SrGeTe2 (No. 166) was studied in DFT-HSE06, where its computed minimum vertical gap between the valence and conduction bands equals 2.17 eV and its computed electronic band gap Eg with SOC included equals 1.92 eV.